When tetragonal Sc3As2Te (I4/mmm) is calculated with DFT (r2SCAN), the intraband plasma frequency is 3.84 eV, the r.m.s. Fermi speed is 6.33 ×10⁵ m/s, the ρλ is 21.5 ×10⁻¹⁶ Ω m², the minimum plasma energy ħω_p is 3.72 eV, the maximum plasma energy ħω_p is 3.90 eV and the resistivity scaling figure of merit ρλ for the best axis is 20.6 ×10⁻¹⁶ Ω m².

We ran DFT (r2SCAN) on cubic VWCr2 (F-43m) and found that its intraband plasma frequency is 5.45 eV, its r.m.s. Fermi speed is 4.50 ×10⁵ m/s, its ρλ is 8.10 ×10⁻¹⁶ Ω m² and its spin polarisation of the current is 10 %.